orthorhombic AlCuTi<sub>2</sub> [Cmmm, No. 65] by PBEsol -> formation energy -0.24 eV/atom
orthorhombic ordered Zr<sub>0.75</sub>Ti<sub>1.25</sub>N [Amm2, No. 38] by LDA (remark: doubtful: it includes the strain energy of another functional's geometry) -> formation energy -1.55 eV/atom
monoclinic Al<sub>3</sub>Ga<sub>2</sub>InAs<sub>5</sub>P [Cm, No. 8] by r2SCAN (remark: doubtful: it includes the strain energy of another functional's geometry) -> formation energy -0.54 eV/atom
orthorhombic ZnHgCdTe<sub>3</sub> [Imm2, No. 44] by PET-MAD-S 1.6 (machine-learned potential) -> formation energy -0.45 eV/atom
orthorhombic WTaS<sub>4</sub> [Pmma, No. 51] by optB88-vdW (remark: doubtful: it includes the strain energy of another functional's geometry) -> formation energy -1.16 eV/atom
Heusler InCu<sub>2</sub>La by r2SCAN -> formation energy -0.29 eV/atom
tetragonal In<sub>3</sub>AsSb<sub>2</sub> [I-4m2, No. 119] by PBE -> formation energy -0.14 eV/atom
ZrPtSi2 [Pmn21] by r2SCAN (remark: doubtful: it includes the strain energy of another functional's geometry) -> formation energy -0.73 eV/atom
A-La<sub>2</sub>O<sub>3</sub> by PBE+D3(BJ) (remark: doubtful: it includes the strain energy of another functional's geometry) -> formation energy -3.47 eV/atom [lab value: formation enthalpy -1790 kJ/mol (298 K)]
monoclinic HfGe<sub>3</sub>O<sub>8</sub> [P2/m, No. 10] by MACE-MPA-0 (machine-learned potential) -> formation energy -2.22 eV/atom
orthorhombic ordered Sn<sub>0.25</sub>Si<sub>0.75</sub> [Fmm2, No. 42] by PET-MAD-S 1.6 (machine-learned potential) -> formation energy 0.22 eV/atom
Ge4SSe3 [Pm] by LDA (remark: doubtful: it includes the strain energy of another functional's geometry) -> formation energy -0.21 eV/atom
hexagonal NaK<sub>2</sub>Sb [P6<sub>3</sub>mc, No. 186] by LDA -> formation energy -0.42 eV/atom
CoNi2B3 [C2/m] by PBE -> formation energy -0.29 eV/atom
tetragonal Ag<sub>2</sub>RbCsF<sub>6</sub> [I422, No. 97] by PET-MAD-S 1.6 (machine-learned potential) (remark: doubtful) -> formation energy -2.10 eV/atom
tetragonal V<sub>2</sub>CO<sub>2</sub> [I-4m2, No. 119] by PBE+D3(BJ) -> formation energy -1.23 eV/atom
monoclinic GeSb<sub>2</sub>SeTe<sub>3</sub> [Cm, No. 8], 2D sheet, 1 ML by rev-vdW-DF2 -> formation energy -0.10 eV/atom
Sn4S4Te3Se [P3m1], sheet, 1 layer by PBE+D3(BJ) -> formation energy -0.19 eV/atom
InGaS2 [R3m] by LDA -> formation energy -0.67 eV/atom
tetragonal ZnLiPTe<sub>4</sub> [I-4, No. 82] by PET-OMAD-S (machine-learned potential) -> formation energy -0.17 eV/atom
orthorhombic Hf<sub>2</sub>SiGeO<sub>8</sub> [Fmm2, No. 42] by PBEsol -> formation energy -2.76 eV/atom
chalcopyrite MgSiN2 [I-42d] by r2SCAN (remark: doubtful: it includes the strain energy of another functional's geometry) -> formation energy -1.38 eV/atom
orthorhombic Al<sub>3</sub>As<sub>2</sub>Sb [Imm2, No. 44] by PBEsol+D3(BJ) (remark: doubtful: it includes the strain energy of another functional's geometry) -> formation energy -0.25 eV/atom
HfZrCl8 [P2] by optB88-vdW -> formation energy -2.12 eV/atom